DFT results

Calculations on the removal of one surface atom as GeCl4(g) on Cl/Ge(100), coverage 6.3 Cl nm⁻², adsorbed on the clean p(2×2) buckled-dimer reconstruction (lateral cell area of 1.28 nm²) with rev-vdW-DF2//r2SCAN+rVV10 (remark: not checked against measurements; an upper bound) yield a minimum removal energy over the sites sampled, any ligands coming from the surface of 3.66 eV.
With rev-vdW-DF2//r2SCAN+rVV10, we obtain for the removal of one surface atom as Cu(g) on Cu(100) surface carrying 7.9 adsorbed chlorine atoms per nm², with no termination before adsorption (lateral cell area of 1.01 nm²) (remark: not checked against measurements; an upper bound) a minimum removal energy over the sites sampled, any ligands coming from the surface of 3.81 eV.
Calculations on the removal of one surface atom as HfBr4(g) on hydroxylated m-HfO2(-111) (2.3 terminal and 2.3 bridging OH nm⁻²) after exchange of 4.6 OH nm⁻² for Br (lateral cell area of 1.31 nm²) with HSE06//r2SCAN+rVV10 (remark: not checked against measurements; an upper bound) yield a minimum removal energy over the sites sampled, any ligands coming from the surface of 6.25 eV.
With RPBE//r2SCAN+rVV10, we obtain for the removal of one surface atom as SiF(g) on F/Si(100), coverage 5.1 F nm⁻², adsorbed on the clean p(2×2) buckled-dimer reconstruction (lateral cell area of 1.18 nm²) (remark: not checked against measurements; an upper bound) a minimum removal energy over the sites sampled, any ligands coming from the surface of 5.06 eV.
With rev-vdW-DF2//r2SCAN+rVV10, we obtain for the removal of one surface atom as AgCl(g) on initially bare Ag(100), after adsorbing 3.0 Cl per nm² (1.33 nm² cell) (remark: not checked against measurements; an upper bound) a minimum removal energy over the sites sampled, any ligands coming from the surface of 3.12 eV.
Calculations on the removal of one surface atom as InBr3(g) on initially bare InP(110) surface at HBr coverage of 8.2 nm⁻² (lateral cell area of 1.47 nm²) with HSE06//r2SCAN+rVV10 (remark: not checked against measurements; a rebuilt layer, which a real surface needn't reach; an upper bound) yield a minimum removal energy over the sites sampled, any ligands coming from the surface of 2.28 eV.
With r2SCAN+rVV10, we obtain for the removal of one surface atom as SiF4(g) on α-cristobalite SiO2(101) hydroxylated with 4.9 single silanols per nm², with F in place of 3.7 OH per nm² (lateral cell area of 1.63 nm²) (remark: not checked against measurements; an upper bound) a minimum removal energy over the sites sampled, any ligands coming from the surface of 11.79 eV.
With r2SCAN+rVV10, we obtain for the removal of one surface atom as GeCl4(g) on initially bare Si0.5Ge0.5(100), with buckled dimers (p(2×2)), after adsorbing 6.5 HCl per nm² (lateral cell area of 1.23 nm²) (remark: not checked against measurements; a rebuilt layer, which a real surface needn't reach; an upper bound; one random arrangement of the alloy) a minimum removal energy over the sites sampled, any ligands coming from the surface of 4.58 eV.